Simulation summary

Calculations on In2Ga2N3As [Pmm2] ((100) in-plane biaxial strain of +1.5%, no out-of-plane cell relaxation) with GFN1-xTB (tight binding) yield a total energy per atom referenced to zero strain of 4.121 meV atom⁻¹ and a ⟨σ_∥⟩ (tension positive) of 2.529 GPa.
Calculations on TiMo2NbS8 [P3m1] (uniaxial strain ∥ [1-100]: -1%) with DFT-LDA yield a theoretical bandgap of 0.00 eV.
Calculations on ZrGe2O6 [C222] with rigid-ion Morse (force field) (remark: without LO-TO splitting) yield an ω_max(Γ) of 1058 cm^-1.
With SCAN, we obtain for Cr2MnP3 [P-3m1] (remark: doubtful) a density of states within about 0.4 eV of the Fermi energy of 0.529 states/eV per atom, a spin polarisation near the Fermi level of -0.48 % and a largest atomic spin magnetic moment of 2.160 μB.
With MACE-MPA-0 (machine-learned potential), we obtain for Co2NiGe2Si [P3m1] (remark: doubtful: it relaxed to a cell whose proportions differ from the given one's by over 8%; without LO-TO splitting) an ω_max(Γ) of 326 cm^-1.
With SevenNet-0 (machine-learned potential), we obtain for EuAg3Hg2 [Cmmm] a formation energy from the elements of -0.21 eV per atom.
Calculations on GeSi2N4 [P2_1/m] ((001) in-plane biaxial strain of +1.6%) with HSE06@PBE yield a theoretical smallest valence-to-conduction band gap at the same k-point of 4.883 eV.
Calculations on SiSn [F-43m] with DFT (PBEsol) yield a ρ of 4.530 g/cm³, a mean NN distance of 2.595 Å, an a-axis length of 5.993 Å and a minimum distance from Sn to any other atom of 2.595 Å.
Calculations on CdZnS2 [P3m1] with r2SCAN meta-GGA yield an a-axis length of 3.969 Å, a c lattice constant of 26.33 Å, a ρ of 4.474 g/cm³ and a mean NN distance of 2.404 Å.
Calculations on chalcopyrite AgAlTe2 ((001) in-plane biaxial strain of +2.25%) with PBE+D3(BJ) yield a hole effective mass m_h* harmonically averaged over directions of 0.292 mₑ, a total energy per atom referenced to zero strain of 3.776 meV atom⁻¹ and a ⟨σ_∥⟩ (tension positive) of 0.886 GPa.
Calculations on cubic SrF2 [Fm-3m] ((001) in-plane biaxial strain of +0.5%) with PBE+D3(BJ) yield a theoretical bandgap of 6.81 eV.
Calculations on AgCuAl2 [P4mm] with PET-OMat-S (machine-learned potential) (remark: doubtful: it includes the strain energy of another functional's geometry) yield a formation energy from the elements of -0.04 eV per atom.